## monoclinic ZrO2 (P21/c) alloyed with Gd and Ta at 6.25% and 6.25% of the metal sites, respectively, stress-free, one quasi-random Zr28Gd2Ta2O64 cell
GGA-PBEsol results
remark: not checked against measurements
average ion-clamped dielectric constant ε∞: 5.31

## vacancy-compensated N-doped Hf0.5Zr0.5O2 (monoclinic, P21/c) with 3.12% N on anion sites and 1.56% vacancies on O sites, stress-free, one quasi-random Hf16Zr16O61N2 cell
DFT-LDA results
remark: not checked against measurements
average ion-clamped dielectric constant ε∞: 5.22

## Hf0.5Zr0.5O2 with the monoclinic P21/c structure and 3.12% cationic substitution by Si, stress-free, one quasi-random Zr16Hf15SiO64 cell
r²SCAN results
remark: not checked against measurements
average ion-clamped dielectric constant ε∞: 4.66

## W-doped monoclinic Hf0.5Zr0.5O2 (P21/c) with 12.5% of cation sites doped and charge-compensating cation vacancies on 6.25% of cation sites, stress-free, one quasi-random Zr14Hf12W4O64 cell
DFT-LDA results
remark: not checked against measurements
average ion-clamped dielectric constant ε∞: 5.35

## monoclinic (P21/c) Hf0.5Zr0.5O2 with Si on 6.25% of the cation sites, stress-free, one quasi-random Hf15Zr15Si2O64 cell
r2SCAN+rVV10 results
remark: not checked against measurements
average ion-clamped dielectric constant ε∞: 4.62

## monoclinic (P21/c) ZrO2 with Al on 12.5% of the cation sites and Ta on 12.5% of the cation sites, stress-free, one quasi-random Zr24Al4Ta4O64 cell
DFT-LDA results
remark: not checked against measurements
average ion-clamped dielectric constant ε∞: 5.23

## monoclinic (P21/c) HfO2 with N on 1.56% of the anion sites and F on 1.56% of the anion sites, stress-free, Hf32O62NF cell
DFT-LDA results
remark: not checked against measurements
average ion-clamped dielectric constant ε∞: 4.99

## monoclinic (P21/c) HfO2 with Tb on 12.5% of the cation sites and compensating vacancies on 3.12% of the O sites, stress-free, one quasi-random Hf28Tb4O62 cell
DFT-LDA results
remark: not checked against measurements
average ion-clamped dielectric constant ε∞: 4.86